Formula & Case & Theory & Remark & Result \\
\hline
OH/H-terminated Si(100)-(2×1) (one of each per dimer, all OH on the same side of the dimer row) & surface Si atom (bonded to O and 2 Si, and to O of the adsorbate; 1.4 Å below the adsorbate-free surface's top heavy atom) beside reacted butanal (inserted into a surface Si-Si bond), coverage 0.85 per nm² & PBEsol ΔSCF on r2SCAN+rVV10 geometries & other products may be lower & core-level Si 2p3/2 binding energy (from the vacuum level of the adsorbate-free surface, calibrated to one measured line) 105.14 eV; core-level Si 2p3/2 binding-energy shift (relative to the substrate's own line) 1.43 eV \\
pristine NiSi(010) in the Pnma setting with b as the smallest lattice parameter & surface Si atom (bonded to 4 Ni and Si, and to F of the adsorbate; 0.1 Å above the adsorbate-free surface's top heavy atom) beside reacted SiF4 (split into F3Si (on Si) and F (on Si)), coverage 0.89 per nm² & PBEsol ΔSCF on r2SCAN+rVV10 geometries & its lab check passed, but had no case like this; the thin slab distorts; the surface is metastable, as it has a lower form; other products may be lower & core-level Si 2p3/2 binding energy (from the Fermi level, calibrated to one measured line) 100.20 eV; core-level Si 2p3/2 binding-energy shift (relative to the substrate's own line) 0.44 eV \\
α-quartz SiO2(0001) with 9.7 geminal silanols per nm² & Si atom (in C3H9Si; bonded to 3 C, and to O of the surface) of the adsorbed product of the step O-H* + SiMe3(NMe2) → O-SiMe3* + HNMe2, coverage 0.70 per nm² & r2SCAN ΔSCF on r2SCAN+rVV10 geometries & its lab check passed, but had no case like this; the product may have lower forms & core-level Si 2p3/2 binding energy (from the vacuum level of the adsorbate-free surface, calibrated to one measured line) 106.56 eV; core-level Si 2p3/2 binding-energy shift (relative to the substrate's own line) -2.13 eV; initial-state part of the Si 2p3/2 shift (relative to the substrate's own line) -1.95 eV; final-state (screening) part of the Si 2p3/2 shift (relative to the substrate's own line) -0.18 eV \\
Si-terminated bare CoSi$_{2}$(111) surface (outermost trilayer Si-Co-Si) & Si atom (in H7NSi3; bonded to 2 H and N, and to Co of the surface; one of 2 alike) of reacted trisilylamine (split into H7NSi3 (on Co and Si), H (on Co) and H (on Co and Si)), coverage 0.91 per nm² & r2SCAN ΔSCF on r2SCAN+rVV10 geometries & its lab check passed, but had no case like this; other products may be lower & core-level Si 2p3/2 binding energy (from the Fermi level, calibrated to one measured line) 100.34 eV; core-level Si 2p3/2 binding-energy shift (relative to the substrate's own line) 0.95 eV; initial-state part of the Si 2p3/2 shift (relative to the substrate's own line) 0.19 eV; final-state (screening) part of the Si 2p3/2 shift (relative to the substrate's own line) 0.76 eV \\